{"formula": "amorphous multicomponent oxide with In, Ga and Zn cations in a mole ratio of 1:1:2", "case": "12 O atoms (those within 4 Å of the defect) at an O vacancy (charge 0; the missing O was bonded to 2 Ga and 1 Zn; nearest metals Zn at 1.5 Å, Ga at 1.8 Å, Ga at 2.1 Å, Zn at 3.1 Å and Zn at 3.3 Å)", "xc": "DFT-r2SCAN", "remark": "not checked against measurements; a learned potential made the glass; includes a lasting rearrangement of the glass", "mean O 1s ΔBE (initial state, same atoms, defective minus defect-free) [eV]": -0.14}
{"formula": "gaseous TeMe(SH)", "case": "name: methyl(sulfanyl)tellurium", "xc": "binary-encounter-Bethe (BEB) theory on G0W0 levels//ωB97X-D3(BJ)", "remark": "this method missed its lab check", "peak total electron-impact ionisation cross-section [Å²]": 13.4}
{"formula": "copper", "sg": "Fm-3m, no. 225", "case": "Co impurity on the (100) surface, unreconstructed vicinal (9 -1 1) surface, steps along [011], terrace width 11.4 Å, one Co atom per 7.6 Å of step length", "xc": "LDA on rescaled PBEsol geometries", "remark": "the same calculation in r2SCAN+rVV10 missed its lab check", "energetic preference for the best step site over the best terrace site (positive for accumulation at steps) [eV]": 0.28, "change in step energy per unit length on moving Co from the terrace to the step [meV/Å]": -37, "log₁₀(θ_step/θ_terrace) for the most favorable step and terrace sites in the dilute Boltzmann limit at 25 °C": 4.7, "log₁₀(θ_step/θ_terrace) for the most favorable step and terrace sites in the dilute Boltzmann limit at 200 °C": 2.9, "log₁₀(θ_step/θ_terrace) for the most favorable step and terrace sites in the dilute Boltzmann limit at 400 °C": 2.1}
{"formula": "Ge(111) covered by 1 ML H (one per top Ge atom)", "case": "etch step (*Ge)SiCl3 + Cl(g) → *Ge• + SiCl4(g) (Cl• breaking the last Si-Ge back bond, from the Si side), A = 1.25 nm² per surface cell", "xc": "RPBE//r2SCAN+rVV10", "remark": "not checked against measurements; its electronic state is in doubt; without the halogen atom's spin-orbit coupling", "reaction energy from the separated reactants to the separated products [eV]": -2.57, "energy of reaction from the isolated reactants to the adsorbed products, without desorption [eV]": -2.40}
{"formula": "ordered In0.25Al0.75As", "sg": "P-43m, no. 215", "case": "Ge atom occupying an As lattice site, alloy with ordered site occupancies, growth conditions best suited to forming the defect, μ_Ge − μ_Ge(elemental) = 0 eV, μ_As − μ_As(elemental) = -0.78 eV", "xc": "r2SCAN with HSE06 band edges", "remark": "not checked against measurements", "defect formation energy of the 0 charge state for EF at the valence band edge [eV]": 1.29, "defect formation energy of the -1 charge state for EF at the valence band edge [eV]": 1.78, "defect formation energy with EF halfway between the VBM and CBM [eV]": 0.70}
{"formula": "Ni_6/β-Si3N4(10-10), NH2 density 4.5 nm⁻², NH density 4.5 nm⁻²", "case": "minimum-energy configuration found, non-reacted with the surface", "xc": "r2SCAN+rVV10", "remark": "this method missed its lab check; may include a change of the surface itself; an atom lies within the surface", "cluster binding energy per atom vs. separated adatoms on the surface (positive = bound) [eV]": 1.43}
{"formula": "the reaction Si3H8* → SiH3SiHSiH3* + H* on Si-terminated IrSi(011) (axes b < a < c) precovered with 5.1 F per nm²", "case": "1.57 nm² cell", "xc": "RPBE//rev-vdW-DF2", "remark": "a bond is so stretched that an adsorbate may be little more than its pieces; an adsorbed state may be short-lived; the saddle is mainly another motion than the bond's breaking", "reverse reaction barrier with respect to separately adsorbed products [eV]": 1.61}
{"formula": "amorphous In-Ga-Zn oxide (In:Ga:Zn = 5:1:6)", "case": "Zn atom (neighbours O at 1.94, 1.98 and 2.03 Å; H at 1.74 Å; nearest metal Zn at 3.01 Å; 1.74 Å from the defect) at an O vacancy holding one H (charge +1; as H on metal; the missing O was bonded to 4 Zn; nearest metals Zn at 1.9 Å, Zn at 1.9 Å, Zn at 1.9 Å, Zn at 2.2 Å and Ga at 3.4 Å)", "xc": "HSE06 ΔSCF on r2SCAN geometries", "remark": "not checked against measurements; a learned potential made the glass; without the cell's charged background, about 0.2 eV higher per unit of positive charge", "EB(Zn 2p) − ⟨EB(Zn 2p, defect-free film)⟩ [eV]": 0.28}
{"formula": "bare (0001)-oriented Ru", "case": "band of the Ru-F stretch of F bonded to Ru and W (2 modes per cell) at the reacting site after the step WF4* → WF3* + F* (earlier: WF6 dissociates at its bond to F, then the fragment gives F to the face), A_cell = 1.0 nm²", "xc": "rev-vdW-DF2", "remark": "such values missed their lab check in r2SCAN+rVV10; the product may have lower forms", "intensity-weighted mean harmonic frequency [cm^-1]": 311}
{"formula": "gallium(III) arsenide", "sg": "F-43m, no. 216", "case": "O_As at the As core of the Frank partial bounding an intrinsic stacking fault, b = 1/3⟨111⟩, line direction ⟨110⟩, stacking fault on (111), lowest-energy core structure found, one defect per 16.0 Å of dislocation line", "xc": "HSE06 on r2SCAN geometries", "remark": "the same calculation in r2SCAN missed its lab check in Si; the clean core has a lower form, which was corrected for; includes the potential of a charged line, which depends on the cell", "defect–dislocation binding energy for q = +1, positive for attraction [eV]": 1.79, "defect–dislocation binding energy for q = -1, positive for attraction [eV]": 1.94}
{"formula": "aluminum nitride", "case": "complex formed by a Ge atom occupying an Al lattice site and a Si atom occupying an Al lattice site, charge +1, spin 1/2, about Cs symmetry, nucleus: Si with 4 N at 1.72 to 1.80 Å, part of the defect, 3.22 Å from the atom with the most spin", "xc": "r2SCAN on HSE06 geometries", "remark": "this charge is never the stable one", "Voronoi atomic spin population ρ [electrons]": 0.023}
{"formula": "near-interface Ga vacancy in a pseudomorphic Al0.5Ga0.5N/GaN(0001) heterostructure", "case": "1.0 Å deep in Al0.5Ga0.5N, from interface 2 (N-polar (000-1) GaN against Al0.5Ga0.5N), 4-fold N coordinated", "xc": "TASK", "remark": "one site in one model; a metastable level in HSE06; the defect moves or rebonds away from this site; the same calculation in HSE06 missed its lab check", "ε(+3/+2) − E_VBM, GaN [eV]": 0.40}
{"formula": "a-C:H with a hydrogen content of 36 at.% (simulation cell C96H54)", "case": "reaction C-C + HBr → C-Br + H-C of one molecule with one C-C bond, scission of a representative 1.58 Å C–C bond, attacked end attached to 2 H and 2 C, leaving end to 1 H and 3 C at 101°, 106° and 113° relative to the scissile bond", "xc": "r2SCAN+rVV10", "remark": "barely checked against measurements; the glass is a bond-switching model; probably about 0.2 eV too low, to judge by coupled cluster on molecules; the highest of 2 saddles", "saddle-point energy (isolated molecule + pristine glass taken as zero) [eV]": 2.45, "energy barrier relative to the most stable pre-reaction complex at the bond [eV]": 1.68}
{"formula": "V_O carrying 2 extra H atoms near the amorphous Al2O3/orthorhombic Hf0.5Zr0.5O2(100) interface", "case": "0.7 Å deep in a-Al2O3, measured from interface 1", "xc": "HISS", "remark": "one site in one model; the same calculation in HSE06 missed its lab check", "Et − EV (+2/0, o-Hf0.5Zr0.5O2) [eV]": 4.49}
{"formula": "Si(111), each top Si atom capped by one F, after adsorption of 5.2 F nm⁻²", "case": "reaction 1/2 F2(g) → F(surface), A = 1.15 nm² per surface cell", "xc": "HSE06//r2SCAN+rVV10", "remark": "r2SCAN+rVV10 missed its lab check on metals; a rebuilt layer, which a real surface needn't reach", "mean ΔE_rxn from zero up to this coverage [eV]": -3.74, "average reaction energy from 3.5 per nm² to this coverage [eV]": -3.93}
{"formula": "Cl substituting for O in amorphous HfO2 sandwiched between Ru(0001) electrodes", "case": "in a-HfO2, 8.6 Å from the outermost atomic plane of the electrode at interface 1, coordinated by 3 Hf, 10.5×10¹³ cm⁻²", "xc": "DFT-HSE06", "remark": "one site in one model; run without spin", "defect-to-electrode electron transfer (Bader charge analysis)": 0.39, "shortest bond length of the Cl atom, to Hf [angstrom]": 2.600, "charge state of the Cl atom by Bader charge partitioning [e]": -0.73}
{"formula": "reaction IrF* → Ir* + F* on Al/Ir-terminated IrAl(110) precovered with 15.6 Al per nm²", "case": "lateral cell area: 1.02 nm²", "xc": "harmonic transition-state theory on rev-vdW-DF2", "remark": "this method missed its lab check on clean surfaces' barriers; no saddle, as the path falls straight to the products", "lg(k_fwd/s⁻¹) at 200 °C": 9.9, "lg(k_fwd/s⁻¹) at 300 °C": 10.3, "lg(k_fwd/s⁻¹) at 400 °C": 10.6}
{"formula": "atomic O on acac-precovered Mo(321) (1.8 acac/nm²)", "case": "1.67 nm² cell, acac: acetylacetonate", "xc": "r2SCAN+rVV10//rev-vdW-DF2", "remark": "the same calculation in rev-vdW-DF2 missed its lab check on clean surfaces; the layer has a lower arrangement that the search missed", "formation energy w.r.t. H2O(g) + H2(g) [eV]": -2.02}
{"formula": "solid Mg(C9H15BN)2 (C9H15BN has SMILES CC1=CB(N(C)C)C=C(C)[CH-]1)", "case": "molecular crystal, space group P21/c, 2 formula units per primitive cell", "xc": "rev-vdW-DF2", "density [g/cc]": 1.107, "lattice repeat distance along the unique axis [angstrom]": 10.700, "lowest optical phonon frequency at Γ [cm^-1]": 29}
{"formula": "bare Ti(0001)", "case": "ordered monolayer of the carboxylic acid C9H18O2 (R-COOH → RCOO* + ½ H2, R = octyl), 3.85 molecules per nm², 2 per cell", "xc": "optB88-vdW on rev-vdW-DF2 geometries", "remark": "not checked against measurements; r2SCAN+rVV10's magnetism here may be an artefact; a carboxylate has bent over, and binds through its carbon too; without spin, though the layer may be magnetic", "ΔE_rxn per molecule (vs uncoated surface + gas, negative if favourable) [eV]": -5.87}
{"formula": "O2 adsorbed on Rh(111) precovered with 2.5 Me-amd per nm²", "case": "1.57 nm² cell, Me-amd: N,N'-dimethylacetamidinate", "xc": "rev-vdW-DF2", "net adsorbate charge (Bader partitioning of the electron density) [e]": -0.85, "ΔΦ (after minus before adsorption) [eV]": 0.11, "highest harmonic vibrational frequency of the adsorbate [cm^-1]": 643}
{"formula": "bilayer of GaSe-type Ga2SSe (S-Ga-Ga-Se from the bottom) on GaS in AbbA AccA stacking", "case": "stacking written from the bottom layer up, anion sites capitalized, lattice mismatch fully accommodated by strain", "xc": "HSE06-D3(BJ) on r2SCAN+rVV10 geometries", "remark": "not checked against measurements", "ΔV (top vacuum − bottom vacuum) [mV]": 211.5}
{"formula": "otherwise clean InAs(001) with the β2(2×4) reconstruction", "case": "reaction C2H5* + H* → C2H6(g) (recombinative desorption) at a threefold atom at the trench's edge and the dimer atom that it bears (In-C2H5 and As-H), lateral cell area of 2.96 nm²", "xc": "RPBE//r2SCAN+rVV10", "remark": "r2SCAN+rVV10 missed its lab check on barriers; a higher saddle may lie on the way", "activation barrier [eV]": 1.57, "reverse reaction barrier relative to the adsorbed product state [eV]": 2.24}
{"formula": "amorphous multicomponent oxide with In, Ga and Zn cations in a mole ratio of 1:3:2", "case": "O atom (bonded to 1 In, 1 Ga and 2 Zn; 2.93 Å from the defect) at an O vacancy holding two H (charge 0; as two H on metals; the missing O was bonded to 2 Ga and 2 Zn; nearest metals Zn at 1.9 Å, Ga at 2.0 Å, Ga at 2.1 Å, Zn at 2.4 Å and Zn at 3.4 Å)", "xc": "HSE06 on r2SCAN geometries", "remark": "such values missed their lab check; a learned potential made the glass", "¹⁷O QCC (C_Q) [MHz]": 4.24}